Calculated properties

Compound, Space group, System, Method, Result
InMgTiCl6, P312, on the lattice of InCdTiCl6, DFT-PBEsol, mean distance to the nearest neighbour 2.519 Å; mean distance from the Mg site to its 6 nearest neighbours 2.528 Å
HfNbLiCuSn₄, No. 25, lattice parameters set to HfZrLiCuSn₄ values, DFT (r2SCAN), mean distance to the nearest neighbour 2.813 Å; mean distance from the Nb site to its 12 nearest neighbours 3.087 Å